Simulation summary

r2SCAN+rVV10 gives C$_{18}$H$_{18}$CoN$_{4}$O$_{6}$ [No. 2] a theoretical minimum vertical gap between the valence and conduction bands of 1.35 eV.
r2SCAN+rVV10 predicts that C$_{11}$H$_{10}$N$_{2}$O$_{3}$ [No. 2] has a cell volume per atom of 9.2 Å3/atom.